First-principles data

Task: estimate the OFR2 result for V3Rh5 (Amm2, orthorhombic).
Answer: mass density 10.40 g/cc and electronic density of states at the Fermi level N(EF) 0.67 per eV per atom

Task: estimate the r2SCAN+rVV10 result for Li2HgCl4 (I-42m, tetragonal).
Answer: mass density 3.57 g/cc, energy above the lowest-energy combination of other phases 55 meV per atom and cohesive energy Ec 2.84 eV per atom

Q: What does DFT (r2SCAN) give for TiWB2 (Amm2, orthorhombic)?
A: The mass density is 10.28 g/cc, the energy above the lowest-energy combination of other phases is 12 meV per atom, the cohesive energy Ec is 7.07 eV per atom and the electronic density of states at the Fermi level N(EF) is 0.18 per eV per atom.

Task: estimate the r2SCAN+U result for Cu2Mg(PO4)2 (P1, triclinic).
Answer: mass density 3.99 g/cc and energy above the lowest-energy combination of other phases 0 meV per atom

Task: estimate the r2SCAN+U result for NaGdTiO4 (Pbcm, orthorhombic).
Answer: mass density 5.47 g/cc and energy above the lowest-energy combination of other phases 15 meV per atom

Task: estimate the DFT (r2SCAN) result for AlTi4Se4S4 (F-43m).
Answer: mass density 3.96 g/cc, energy above the lowest-energy combination of other phases 12 meV per atom and cohesive energy Ec 4.82 eV per atom

Q: What does DFT (r2SCAN) give for Pd5Se8 (F-43m, cubic)?
A: The mass density is 6.70 g/cc, the energy above the lowest-energy combination of other phases is 45 meV per atom, the cohesive energy Ec is 3.43 eV per atom and the electronic density of states at the Fermi level N(EF) is 0.31 per eV per atom.

Q: What does r2SCAN+U give for Th2S3-type Ti2O3 (Pnma)?
A: The mass density is 5.17 g/cc and the energy above the lowest-energy combination of other phases is 63 meV per atom.
Measurements on Ti2O3 (hexagonal, R-3c) find a density of 4.6 g/cm³ (theoretical density).

Task: estimate the DFT (r2SCAN) result for Y2FeAl4Ge2 (I4/mmm, tetragonal).
Answer: mass density 4.84 g/cc, energy above the lowest-energy combination of other phases -19 meV per atom, cohesive energy Ec 4.48 eV per atom and electronic density of states at the Fermi level N(EF) 0.36 per eV per atom

Task: estimate the DFT (r2SCAN) result for Tb2Zr2O7 (Fd-3m).
Answer: mass density 7.01 g/cc and energy above the lowest-energy combination of other phases 40 meV per atom

Task: estimate the DFT (r2SCAN) result for WFe15 (Pm-3m).
Answer: mass density 8.98 g/cc, energy above the lowest-energy combination of other phases 33 meV per atom, cohesive energy Ec 4.84 eV per atom and electronic density of states at the Fermi level N(EF) 0.69 per eV per atom

Task: estimate the DFT (r2SCAN) result for Zr4Co2In4Ga (P2/m, monoclinic).
Answer: mass density 7.76 g/cc, energy above the lowest-energy combination of other phases 33 meV per atom, cohesive energy Ec 4.47 eV per atom and electronic density of states at the Fermi level N(EF) 0.35 per eV per atom